{"formula": "wurtzite AlN", "case": "(Hf(Al)–Ti(Al)) defect complex, charge -1, spin 3/2, about C1 symmetry, nucleus: Al with 4 N at 1.82 to 1.91 Å, 3.12 Å from the atom with the most spin", "xc": "DD-PBE0 on HSE06 geometries", "remark": "the ground state is unsure", "quadrupole coupling eQVzz/h of ²⁷Al [MHz]": -3.54, "net spin on the atom (in its Voronoi cell) [electrons]": 0.018}
{"formula": "α-Al₂O₃", "case": "Niᵢ, charge -1, spin 1/2, about C1 symmetry, nucleus: Al with 5 O at 1.83 to 2.07 Å and 1 Ni at 2.28 Å, 2.28 Å from the atom with the most spin", "xc": "r2SCAN on HSE06 geometries", "remark": "this charge is never the stable one", "quadrupole coupling eQVzz/h of ²⁷Al [MHz]": -11.4, "net spin on the atom (in its Voronoi cell) [electrons]": 0.110}